At the r2SCAN level, C on O's site next to Ga on Al's site in alpha-Al2O3 (R-3c) (charge -1, C1 symmetry, local vibrational mode: the only one) (remark: its lab check passed, but had no case like this) shows a harmonic vibrational wavenumber of 979 cm^-1 and a harmonic LVM frequency (defect carbon as ¹³C instead of ¹²C) of 948 cm^-1.
According to r²SCAN+SOC, MoP2 (Cmc21) (r2SCAN structure, axes a < c < b) has a mean Fermi velocity v_F of 4.31 ×10⁵ m/s.
At the HSE06-D3(BJ)//r²SCAN+rVV10 with a ωB97M-V cluster correction level, the reaction SiH4(g) → SiH3* + H* (dissociative adsorption) at the two atoms of one dimer (bare Ge and bare Ge) on otherwise Cl-covered Ge(001)-2×1 (2.56 nm² cell) (remark: not checked against measurements) shows an E_rxn (product vs. separated reactants) of -1.80 eV.
According to optB88-vdW//r²SCAN+rVV10, the reaction Hf(NEtMe)4 → C12H31HfN4* + H* (by C-H scission; Hf(NEtMe)4 = tetrakis(ethylmethylamido)hafnium) at a full inhibitor layer of 3-hexyne (bound by hexyne → C6H9* + ½ H2; 3.2 per nm²), less one molecule per cell, on clean (0001) surface of ruthenium (1.57 nm² cell) (remark: not checked against measurements; an unconfirmed saddle) has an energy of the transition state with respect to the separated reactants of 0.10 eV, an E_TS − E_IS, with the adsorbed state as initial state (IS) of 1.03 eV and a TS energy on the inhibited surface relative to that on the uninhibited surface, each at its best site of 2.73 eV.
At the PBE0-D3(BJ) level, the gas-phase reaction GaBr → Ga + Br (remark: not checked against measurements) shows an enthalpy of bond dissociation at 298 K of 401.9 kJ/mol and a reaction entropy at 298 K and 1 bar of 92 J/(mol K).
At the r²SCAN+rVV10 level, Rh_6 cluster adsorbed on Rh(111) (lowest form found, unreacted with the surface) (remark: this method missed its lab check; the program warned about an electronic state; the slab's magnetism may be an artefact; its magnetic state differs between methods) shows a binding energy per atom relative to isolated adatoms (positive = bound) of 0.83 eV, a detachment energy of one atom to an isolated adatom of 1.21 eV, an E_f/atom, referenced to the bulk metal of 0.79 eV, a per-atom atomisation energy of the adsorbed cluster into gas-phase atoms, leaving the clean slab of 5.00 eV, a dissociation energy into adsorbed 4-atom and 2-atom clusters of 1.69 eV and a dissociation energy into adsorbed 3-atom and 3-atom clusters of 1.52 eV.
At the HSE06 ΔSCF on r²SCAN geometries level, an O atom (neighbours Ga at 1.83 Å (which has 3 O), In at 2.03 Å (5 O), Zn at 2.10 Å (4 O); 3.14 Å from the defect) at an O vacancy (charge 0; the missing O was bonded to 1 In, 1 Ga and 1 Zn; nearest metals In at 1.6 Å, Ga at 1.7 Å, Zn at 1.8 Å, In at 3.7 Å and Zn at 4.0 Å) in a-InGaZnO4 at a low density of 4.75 g/cm³ (remark: not checked against measurements; a learned potential made the glass) shows an O 1s core-level shift (CLS) from the mean O binding energy in the pristine film of -0.45 eV.
According to scalar-relativistic LDA, an isolated pair of neutral Ta and Au atoms (lowest electronic state found, head-on collision, by centre-of-mass energy) (remark: not checked against measurements; lacks spin-orbit coupling, which matters here) has a r_min at 1 eV of 1.881 angstrom, a r_min at 3 eV of 1.814 angstrom, a r_min at 10 eV of 1.669 angstrom, a r_min at 30 eV of 1.476 angstrom, a r_min at 100 eV of 1.229 angstrom and a r_min at 300 eV of 1.001 angstrom.
At the r2SCAN level, a Zn atom (neighbours O at 1.93, 1.95, 1.96 and 2.00 Å; nearest metal Ga at 2.96 Å; 2.84 Å from the defect) at an O vacancy (charge +1; the missing O was bonded to 1 Ga and 2 Zn; nearest metals Ga at 1.8 Å, Zn at 1.9 Å, Zn at 2.6 Å, Zn at 2.8 Å and Zn at 2.9 Å) in amorphous ternary oxide containing gallium and zinc in a mole ratio of 1 to 5 (remark: not checked against measurements; a learned potential made the glass; the isotropic part lacks core polarization; this form is never the stable one in HSE06) shows an isotropic part of the ⁶⁷Zn hyperfine interaction of -9.0 MHz, a ⁶⁷Zn hyperfine coupling A_xx (smallest-magnitude principal value) of -8.4 MHz, a ⁶⁷Zn hyperfine coupling A_yy (intermediate-magnitude principal value) of -9.1 MHz and a principal ⁶⁷Zn hyperfine coupling constant of largest magnitude of -9.5 MHz.
At the ωB97M-V/SMD//B3LYP-D4 with 12 explicit outer waters level, the aqueous equilibrium [NbO(OH)4(H2O)]⁻ + C4H6O6 ⇌ [NbO(C4H4O6)(OH)2]⁻ + 3 H2O (ligand, in any protonation state: L-tartrate) (remark: not checked against measurements, and ωB97M-V/SMD's mean absolute error on binding constants is 1.8 log units) shows a logarithm of the equilibrium constant (log_10 K) at 25 °C of 8.8 and a Δ_rG⦵(25 °C) of -50.1 kJ/mol.
At the r2SCAN level, N on O's site in amorphous In-Ga-Zn oxide (In:Ga:Zn = 2:3:1) (charge -1, as a nitride ion, with N bonded to Ga at 1.82 Å, Ga at 1.83 Å, In at 2.03 Å) (remark: a learned potential made the glass) shows a highest harmonic frequency from a partial Hessian of the defect atoms only of 842 cm^-1 and a Bader charge q_Bader of that N of -1.62 e.
At the r²SCAN+rVV10+SOC level, Si on an outer site of N in free-standing monolayer MoSi2N4 (remark: a shallow level, mostly set by the cell's size; depends on the cell's size; such values missed their lab check) shows a (1−/0) level relative to the valence band maximum of 0.37 eV, a (1−/0) level's depth below the conduction band minimum of 1.53 eV and a position of the 0/-1 defect transition level relative to E_vac of -5.10 eV.
At the ωB97M-V/SMD//B3LYP-D4 level, the aqueous cleavage of the Hf-N bond of Hf(NH2)3-NHHf(NH2)3 (a cluster model of a nitrogen-rich nitride of Hf) by HF2⁻ (3 further explicit waters, etchant at 1 mol/L, a path on which the metal first binds the new group) (remark: this method missed its lab check; the metal has fewer neighbors than in many solids, so may react far more easily than its film; the metal may hold too few waters; ωB97M-V's barriers on metals are below measured ones; forms with a further bridge, which can be much lower, were left out) shows a ΔG‡ component at 25 °C from the electronic energy in vacuum of 67.6 kJ/mol, a continuum solvation contribution to ΔG‡ at 25 °C of -21.4 kJ/mol, a ZPE part of the Gibbs barrier (25 °C) of -2.2 kJ/mol, a ΔH_therm contribution to ΔG‡(25 °C) of -1.7 kJ/mol and an activation entropy term −TΔS‡ at 25 °C of 3.2 kJ/mol.
At the rev-vdW-DF2 level, HCN on Si-terminated NiSi2(111) (remark: this method missed its lab check) shows an E_ad (negative = bound) of -0.84 eV and an E_form (ref. CH4(g), NH3(g), H2(g)) of 2.38 eV.
According to harmonic transition-state theory on optB88-vdW//rev-vdW-DF2, CH* dissociation to C* and H* on the Ni/Si termination of NiSi(111) (remark: the same calculation in rev-vdW-DF2 missed its lab check on barriers) has a log10 k_f(200 °C) in s⁻¹ of -4.2, a log10 k_f(300 °C) in s⁻¹ of -1.1 and a log10 k_f(400 °C) in s⁻¹ of 1.0.
According to LC-ωPBE-D3(BJ)/SMD//B3LYP-D4, the reaction In(OH)2(H2O)-PH2 + CH3COOH (aq, In-P cleavage, InP cluster model) (3 further explicit waters, etchant at 1 mol/L, a path on which the metal first binds the new group) (remark: this method missed its lab check; includes the metal's uptake of water; the metal may hold too few waters) has a G_rel of the reactant complex (RC) at 25 °C, with the infinitely separated reactants set to zero of -16.1 kJ/mol, a Gibbs energy of the first transition state relative to the separated reactants (2 In-O bonds form, 25 °C) of 38.2 kJ/mol, a G(first intermediate) − G(separated reactants) at 25 °C (intermediate with the bond intact and a new non-water group on the metal) of -44.0 kJ/mol, a ΔG(separated reactants → TS2) at 25 °C with 3 H transfers in TS2 of 40.9 kJ/mol, a relative Gibbs energy ΔG of INT2 (bond uncleaved, incoming non-water group bound to the metal, 25 °C, separated reactants as zero) of -11.4 kJ/mol and a ΔG(TS3, In–O cleavage) vs. separated reactants at 25 °C of -4.2 kJ/mol.
According to r²SCAN ΔSCF on HSE06 geometries, a Zn atom (bonded to 5 O at 1.99 to 2.18 Å; 2.0 Å into the amorphous InGaZnO4 from the interface) in a stack of amorphous InGaZnO4 with an amorphous SiO2 overlayer (remark: atoms' shifts narrowly missed their lab check; one small model of the interface) has a ΔBE(Zn 2p) vs. the amorphous InGaZnO4 interior mean of 0.30 eV.
According to r²SCAN+rVV10, a vacuum-separated Hf0.5Zr0.5O2 (011) slab containing 8 cation planes and constructed from the non-centrosymmetric orthorhombic structure (space group Pca2_1) (polar axis c, Hf and Zr in alternate planes, with 3 HF taken up on each face per 37 Å² cell) (remark: not checked against measurements) has a polar displacement in the middle of the film as a fraction of the bulk value, along the bulk displacement direction of 68 %, a size of the in-plane polar shift between the cation and anion sublattices in the middle of the film of 0.203 angstrom and a surface-normal component of the polar displacement at mid-thickness (cations vs. anions, toward the positive face) of 0.074 angstrom.
According to r²SCAN ΔSCF, an O atom (bonded to 1 Ti at 1.79 Å and 1 Hf at 1.99 Å with an angle of 148°; bonded to the added Ti; 4.2 Å into the monoclinic HfO2(010) from the electrode's outer plane) at Ti on Hf's site (3.3 Å into the monoclinic HfO2(010) from the electrode's outer plane) in a stack of (010)-oriented monoclinic HfO2 between two (001)-oriented TiN electrodes (remark: atoms' shifts narrowly missed their lab check; one small model of the interface; the stack has a lower, rebuilt form; includes a wider rearrangement of the stack; the shift's zero is unsure by a few tenths of an eV) has a ΔBE(O 1s) vs. the defect-free m-HfO2(010) mean at 3–5.5 Å from the metal of -0.40 eV.
At the PBEsol on HSE06 geometries level, a vacancy of O in monoclinic HfO2 (P21/c) (charge +1, spin 1/2, on the O site with 3 Hf at a mean 2.08 Å, about C1 symmetry, nucleus: Hf with 6 O at 2.03 to 2.17 Å, 4.1 Å from the atom with the most spin) (remark: hardly checked against measurements for such a metal; the orbital term is left out, and may be large; the isotropic part lacks core polarization) shows an isotropic component of the ¹⁷⁷Hf hyperfine tensor of 114 MHz and a ¹⁷⁷Hf anisotropic hyperfine parameter b (A∥ = a + 2b) of 9.09 MHz.
At the LDA level, tetragonal (P42/nmc) Hf0.5Zr0.5O2 with Pb on 9.38% of the cation sites and compensating vacancies on 4.69% of the O sites (stress-free, one quasi-random Zr15Hf14Pb3O61 cell) (remark: not checked against measurements; the tetragonal cell is distorted, and is tetragonal only on average) shows a mean high-frequency relative permittivity of 5.49.
At the PBE0-D3(BJ)//ωB97X-D3(BJ) level, the gas-phase electron-impact dissociative ionization CHFClBr + e⁻ → Br⁺ + CHFCl + 2e⁻ shows a minimum energy thermochemically required for the reaction at 0 K of 14.43 eV.
At the transition-state theory on r²SCAN+rVV10 level, the reaction AlH3(NMe3) → AlH3* + NMe3 (AlH3(NMe3) = trihydrido(trimethylamine)aluminium) on amorphous Si3N4, surface groups: 4.3 NH2/nm² + 4.3 NH/nm² (1.16 nm² cell, gas at 10 Pa) (remark: this method missed its lab check on sticking probabilities; its edge-sharing tetrahedra may be unusually reactive; one patch of a glass that a learned potential made; the saddle may be that of another motion; the slab has a lower form) shows a log10(r_net / s⁻¹) per site at 150 °C, competing reactions neglected of 4.4, a log10(r_net / s⁻¹) per site at 250 °C, competing reactions neglected of 4.4, a log10(r_net / s⁻¹) per site at 350 °C, competing reactions neglected of 4.3 and a log10(r_net / s⁻¹) per site at 450 °C, competing reactions neglected of 4.1.
According to r²SCAN with HSE06 band edges, Ge_Al in wurtzite AlN (in the growth that favours it most, with chemical potentials relative to the elements of 0 eV for Ge and -2.23 eV for Al) (remark: not checked against measurements) has an E_f(q = +1, E_F = E_VBM) of -1.99 eV, an E_f(q = -1, E_F = E_VBM) of 7.54 eV, an E_f(q = -2, E_F = E_VBM) of 13.48 eV and an E_form (E_F at midgap) of 0.80 eV.